Computed values

ordered Hg0.5Mg0.5S0.25Te0.5Se0.25 (space group Amm2) by r2SCAN → frequency of the lowest Γ-point optical mode (negative values denote imaginary frequencies) 21.16 cm-1